Calculated properties

K<sub>2</sub>AgIrH<sub>6</sub> in P-3m1, trigonal by HSE (remark: without LO-TO splitting) -> highest zone-center phonon 2015 cm-1
Rh<sub>2</sub>In<sub>2</sub>Sn in P-3m1, trigonal, +1.5% biaxial strain in the (0001) plane by HSEsol (remark: without LO-TO splitting) -> highest zone-center phonon 207 cm-1